First-principles data

| compound | case | method | remark | calculated undoped host band gap [eV] |
|---|---|---|---|---|
| bulk ZnO (P63mc) in which hafnium occupies 6.25% of the zinc positions (impurity density 2.6×10²¹ cm⁻³) | periodic dopants in charge state q = 0, undoped lattice parameters from r2SCAN, w/o SOC | TASK on r2SCAN geometries | not checked against measurements | 2.068 |
| hexagonal SiC (4H, P6₃mc) containing 3.8×10²⁰ P atoms/cm³ in place of 0.781% of the Si atoms | ordered neutral k-site dopants, 4 C neighbors, undoped-host lattice (r2SCAN), site sym. 3m, w/o SOC | LAK on r2SCAN geometries | not checked against measurements | 3.008 |
| F-43m 3C-SiC with Te impurities filling 3.12% of the C sites (N_Te = 1.5×10²¹ cm⁻³) | periodic dopants in charge state q = 0, undoped lattice parameters from r2SCAN, w/o SOC | LAK on r2SCAN geometries | not checked against measurements | 2.134 |
| germanium (space group Fd-3m) substitutionally doped with antimony to 2.0×10²⁰ atoms/cm³ (0.463 atomic percent) | neutral dopants arranged periodically, fixed undoped r2SCAN cell, without spin-orbit interaction, E<sub>c</sub> evaluated at L | LAK on r2SCAN geometries | not checked against measurements | 0.754 |